Compound; Symmetry; Case; Method; Remark; Result
Ga₂In₂Se₃Te; P3m1; +1.5% biaxial strain in the (0001) plane, other dimensions held; hybrid DFT (HSE06); -; calculated energy gap 0.56 eV
NiFeB; Fmmm; -1% biaxial strain in the (010) plane; DFT-PBE; -; "longest Ni bond length in the first coordination shell 2.684 angstrom; out-of-plane strain normal to (010) 0.728 %"
W₃Ge₂Si₄; Cm; +0.75% biaxial strain in the (100) plane; optB86b-vdW; doubtful; DOS within ~0.2 eV of EF 0.121 states/eV per atom
In₄AuCo; R3̄m; -2.4% biaxial strain in the (10-10) plane; DFT-PBE; -; cell volume per atom 21.8 Å3/atom
10H-SiC; P3m1; +1.2% biaxial strain in the (0001) plane; DFT-PBEsol; -; out-of-plane strain normal to (0001) -0.251 %
ScLuSi₂O₇; C2; -; DFT (r2SCAN); -; enthalpy of formation -3.47 eV/atom
MnSn2; I4/mcm; -; DFT-PBE; -; net spin moment 0.69 μB per atom
Cu₃SiTe; Pmmm; -; PET-OMAD-S (machine-learned potential); -; cell volume per atom 16.9 Å3/atom
Pb₂LaNaO₆; P4/mmm; -; DFT-PBEsol; -; "D_calc 7.479 g/cm³; mean nearest-neighbour (NN) spacing 2.274 angstrom; unit-cell edge length a 4.159 angstrom; cell length c 8.631 angstrom; average nearest-neighbor distance at the 6-coordinate Pb site 2.139 angstrom"
MoWCr₂N₄; P3m1; -1.2% biaxial strain in the (0001) plane; PET-OMat-S (machine-learned potential); -; "strain energy per atom 5.149 meV/atom; ⟨σ∥⟩ (tension positive) -7.721 GPa"
Pb₂Rh₃S₂; R3̄m; -; DFT-PBE; -; DOS within ~0.2 eV of EF 0.525 states/eV per atom
GaInLu₂O₆; P6̄m2; -; DFT-PBE; -; electron effective mass 0.32 mₑ